DFT results

Crystal & Space group & Functional & Surface energy σ [J/m²] \\
\hline
MgAuSb (331) & F-43m & DFT (r2SCAN) & 0.71 \\
K2SnTe2 (021) & Cmc21 & r²SCAN+rVV10 & 0.29 \\
MgHgSn2As4 (100) & I-4 & r²SCAN+rVV10 & 0.69 \\
Mo3MnB4 (10-1) & Pm & DFT (r2SCAN) & 2.72 \\